First-principles data

With r2SCAN+rVV10, we obtain for the band of the rock of CH3 bonded to Si (the highest in wavenumber of 3 such; 3 modes per cell) at the reacting site before the step O-SiMe3* + ZrCl4 → O-ZrCl3* + SiMe3Cl (earlier: SiMe3(NMe2) binds at O-H and loses NMe2 as HNMe2) on α-cristobalite SiO2(101) surface with 4.9 single silanol groups per nm² (1.6 nm² cell) a share of the named motion in the band of 68 %. Calculations on the step Ru(CH3C(O)CHC(CH2)O)* → Ru* + CH3C(O)CHC(CH2)O* on the Al/Ru-terminated RuAl(110) surface with optB88-vdW//rev-vdW-DF2 (remark: the same calculation in rev-vdW-DF2 missed its lab check; the saddle has no imaginary mode on a rigid slab) yield an activation barrier from the adsorbed reactant of 0.61 eV. With HISS, we obtain for the Zn vacancy (VZn) in cubic ZnS (net spin 1 μB at charge -1 and 0 μB at charge -2) (remark: one charge is never the lowest (negative U)) a mass-weighted displacement ΔQ between the charge states (-1/-2) of 3.47 amu^½ Å and a largest displacement of an atom between the charge states (-1/-2) of 0.26 Å. Calculations on a Se dopant on a S site complexed with a H interstitial (Se_S–H_i) in 2H-MoS2 (No. 194) (2H polytype, at the measured lattice, charge +1, C3v symmetry, atom: the defect's H, with 1 S as neighbours) with r2SCAN yield a single-atom (Einstein) wavenumber (stiffest axis, with all other atoms held) of 2422 cm-1, a single-atom (Einstein) wavenumber (middle axis, with all other atoms held) of 494 cm-1 and a single-atom (Einstein) wavenumber (softest axis, with all other atoms held) of 481 cm-1. Calculations on SiH2I adsorbed on Ru/Si-terminated CsCl-type RuSi(110) precovered with 2.1 tmm per nm² (0.97 nm² cell, tmm: trimethylenemethane) with r2SCAN+rVV10//rev-vdW-DF2 (remark: the same calculation in rev-vdW-DF2 missed its lab check on clean surfaces) yield a formation energy (against SiH4(g), HI(g) and H2(g)) of -2.62 eV and a change in adsorption energy from the clean surface (positive if weaker) of -0.20 eV. With HSE06-D3(BJ)//r2SCAN+rVV10, we obtain for the reaction Al* + 3 F* + 2 CO(g) → Al vacancy + AlF3(CO)2(g) at a top Al atom (originally bonded to 5 F) on α-AlF3(11-20) (1.39 nm² cell) (remark: not checked against measurements) an overall reaction energy per atom removed of 2.84 eV. With LAK on r2SCAN geometries, we obtain for an O atom (bonded to 2 In, 1 Ga and 1 Zn; 2.86 Å from the defect) at interstitial H (charge +1; as a hydroxyl; nearest metals Zn at 2.4 Å, Ga at 2.4 Å, In at 2.4 Å, Zn at 2.6 Å and In at 2.7 Å) in a-In–Ga–Zn–O with cation ratio In:Ga:Zn = 2:1:3 (remark: such values missed their lab check; a learned potential made the glass; includes a lasting rearrangement of the glass) a quadrupole coupling C_Q of ¹⁷O of 3.16 MHz. Calculations on near-interface C_O plus H in an a-HfO2/a-InGaZnO4 stack (1.0 Å into the amorphous InGaZnO4 from interface 2) with TASK (remark: one site in one model; the passivant doesn't stay bonded at the defect; includes a wider rearrangement of the stack; an unsure charge correction; the same calculation in HSE06 missed its lab check) yield a transition level above valence band of amorphous InGaZnO4 (+7/+5) of 1.20 eV. Calculations on N on O's site in ZrSiO4 (I41/amd) (charge +2, spin 1/2, about C1 symmetry, nucleus: O with 1 N at 1.40 Å, 1 Si at 1.78 Å and 2 Zr at 2.45 to 2.53 Å, 1.4 Å from the atom with the most spin) with HSE06 (remark: a lower, rearranged state exists) yield an isotropic ¹⁷O hyperfine coupling a of -17.0 MHz, an axial ¹⁷O hyperfine coupling b (A∥ = a + 2b) of -15.3 MHz, a quadrupole coupling eQVzz/h of ¹⁷O of -12.8 MHz, a field-gradient asymmetry η of 0.56, a net spin on the atom (in its Voronoi cell) of 0.074 electrons and a net s spin on the atom (in its PAW sphere) of 0.002 electrons. Calculations on an O atom (bonded to 2 In and 1 Ga; 3.55 Å from the defect) at an O vacancy (charge +2; the missing O was bonded to 1 In and 2 Ga; nearest metals Ga at 1.7 Å, In at 2.3 Å, Ga at 2.9 Å, Ga at 3.0 Å and In at 3.5 Å) in a-In–Ga–Zn–O with cation ratio In:Ga:Zn = 3:2:1 with r2SCAN (remark: such values missed their lab check; a learned potential made the glass) yield a quadrupole coupling C_Q of ¹⁷O of 5.84 MHz and a field-gradient asymmetry η of 0.21. Calculations on a C dopant on an Al site complexed with a Zr dopant on an Al site (CAl–ZrAl) in α-Al2O3 (No. 167) (in its lowest form at each charge) with DD-r2SCAN (remark: not checked against measurements) yield a lowest principal value of the elastic dipole (positive if it expands the crystal) (charge +2, Fermi level at the valence band top) of 15.2 eV, a middle principal value of the elastic dipole (positive if it expands the crystal) (charge +2, Fermi level at the valence band top) of 15.2 eV and a highest principal value of the elastic dipole (positive if it expands the crystal) (charge +2, Fermi level at the valence band top) of 37.5 eV. Calculations on an O atom (bonded to 3 Ga; 3.78 Å from the defect) at an O vacancy holding two H (charge +2; as one H on metal and a hydroxyl; the missing O was bonded to 3 In and 1 Ga; nearest metals In at 2.0 Å, In at 2.2 Å, Ga at 2.4 Å, In at 2.8 Å and In at 3.8 Å) in amorphous ternary oxide containing indium and gallium in a mole ratio of 1 to 1 with r2SCAN (remark: not checked against measurements; a learned potential made the glass; without the cell's charged background, about 0.2 eV higher per unit of positive charge; with the core hole its sign may differ) yield an initial-state O 1s binding-energy shift (relative to its element's mean in the defect-free film) of -0.12 eV and an initial-state O 1s binding-energy shift (relative to the same atom without the defect) of 0.07 eV. With B2GP-PLYP-D3(BJ)//ωB97X-D3(BJ), we obtain for the gas-phase dissociative ionization e⁻ + Si(NMe2)3(OH) → Si(NMe2)2(OH) + NMe2⁺ (rearranged) + 2 e⁻ (remark: not checked against measurements) a thermochemical threshold energy at 0 K of 9.98 eV. With HSE06, we obtain for a Li dopant on a Zn site complexed with a Li dopant on a Zn site (LiZn–LiZn) in InGaZnO4 (No. 10) (Ga and Zn ordered in rows, charge -1, spin 1/2, about Cs symmetry, nucleus: Ga with 4 O at 1.84 to 1.86 Å, 2.64 Å from the atom with the most spin) (remark: the isotropic part lacks core polarization) an isotropic ⁶⁹Ga hyperfine coupling a of -37.3 MHz and an axial ⁶⁹Ga hyperfine coupling b (A∥ = a + 2b) of -0.28 MHz. With PBEsol ΔSCF on r2SCAN+rVV10 geometries, we obtain for a C atom (in C4H13N2Si; bonded to 3 H and N; one of 4 alike) of reacted SiH(NMe2)3 (split into C4H13N2Si (on Hf and O) and C2H6N (on Hf)) on pristine (001) facet of m-HfO2 (coverage 0.95 per nm²) (remark: not checked against measurements; the surface is metastable, as it has a lower form; other products may be lower) a core-level C 1s binding-energy shift (relative to C bonded to 3 H and N in gaseous SiH(NMe2)3) of 0.17 eV. Calculations on the entrance-channel complex of the gas-phase Si(CH3)(OH)3 + H2O → Si(OH)4 + CH4 protolysis (singlet) with PW6B95-D3(BJ)//ωB97X-D3(BJ) (remark: not checked against measurements) yield an enthalpy at 298 K relative to the separated reactants of -28.5 kJ/mol. Calculations on C on Ga's site with added H near the interface of Si3N4 on the polar faces of GaN (0.5 Å into the GaN from interface 1, the Ga face, (0001), of GaN against Si3N4) with HSE06 (remark: one site in one model; not checked against measurements) yield a binding energy (positive if bound) relative to a free H atom (Fermi level at the VBM of GaN) of 5.03 eV and a binding energy (positive if bound) relative to a free H atom (Fermi level at mid-gap of GaN) of 3.42 eV. With rev-vdW-DF2, we obtain for diffusion of the interstitial H in bulk CoSi2 (remark: the same calculation in r2SCAN missed its lab check) a migration barrier of 0.23 eV. With r2SCAN, we obtain for an O atom (bonded to 3 In and 1 Ga; 3.94 Å from the defect) at interstitial H (charge +1; as a hydroxyl; nearest metals Ga at 2.3 Å, In at 2.7 Å, Ga at 3.1 Å, In at 3.3 Å and Ga at 3.3 Å) in amorphous ternary oxide containing indium and gallium in a mole ratio of 1 to 2 (remark: such values missed their lab check; a learned potential made the glass) a quadrupole coupling C_Q of ¹⁷O of 3.58 MHz and a field-gradient asymmetry η of 0.23. Calculations on an O atom (neighbours Ga at 1.97 Å (which has 4 O), Zn at 2.00 Å (5 O), Ga at 2.04 Å (5 O), In at 2.16 Å (6 O); H at 2.25 Å; 2.25 Å from the defect) at interstitial H (charge -1; as H on metal; nearest metals Ga at 1.6 Å, Ga at 1.8 Å, Zn at 2.8 Å, Ga at 3.1 Å and In at 3.2 Å) in a-In–Ga–Zn–O with cation ratio In:Ga:Zn = 1:4:1 with HSE06 ΔSCF on r2SCAN geometries (remark: not checked against measurements; a learned potential made the glass; usually not the lowest form at this charge; without the cell's charged background, about 0.2 eV higher per unit of positive charge) yield a core-level O 1s binding-energy shift (relative to its element's mean in the defect-free film) of -0.34 eV. Calculations on an ordered monolayer of the thiol C8H18S (R-SH → RS* + ½ H2, R = octyl) on bare (0001)-oriented rhenium surface (4.36 molecules per nm², 2 per cell) with rev-vdW-DF2 (remark: this kind of calculation missed its lab check; such changes were mostly too negative) yield a change in work function on coating of -1.91 eV. With harmonic transition-state theory on rev-vdW-DF2, we obtain for (CH3)3CNH2(ads) → (CH3)3CNH(ads) + H(ads) on Al3Ta(110) (Al termination, Al precoverage 17.2 nm⁻²) (1.4 nm² cell) (remark: this method missed its lab check on clean surfaces' barriers) a log10 of the forward rate constant in s⁻¹ (200 °C) of 3.3, a log10 of the forward rate constant in s⁻¹ (300 °C) of 5.1, a log10 of the forward rate constant in s⁻¹ (400 °C) of 6.3, a log10 of the backward rate constant in s⁻¹ (300 °C, per site at unit coverages) of 0.5 and a log10 of the reaction probability per collision from the gas (300 °C) of -4.1. With harmonic transition-state theory on RPBE//rev-vdW-DF2, we obtain for the reaction Ni(Me-amd)2* → Ni(Me-amd)* + Me-amd* on Ni/Si-terminated NiSi(111) precovered with 7.8 Ni per nm² (1.54 nm² cell, Me-amd: N,N'-dimethylacetamidinate) (remark: the saddle has no imaginary mode on a rigid slab; may be too fast, as any rise to the separated fragments isn't counted) a log10 of the reaction probability per collision from the gas (300 °C) of 0.0. Calculations on the cleavage of the Ga–N bond by aqueous HF2⁻ in the Ga(OH)2(H2O)-NHGa(OH)2(H2O) cluster model of GaN (3 further explicit waters, etchant at 1 mol/L, a path on which the metal first binds the new group) with ωB97M-V/C-PCM//B3LYP-D4 (remark: this method missed its lab check; the metal has fewer neighbors than in many solids, so may react far more easily than its film; the metal may hold too few waters; ωB97M-V's barriers on metals are below measured ones; forms with a further bridge, which can be much lower, were left out) yield a Gibbs energy barrier at 25 °C (largest rise from the reactants or any minimum reached first) of 46.7 kJ/mol and a log10 of the Eyring rate per bond in s⁻¹ (25 °C, 1 mol/L of etchant) of 4.6.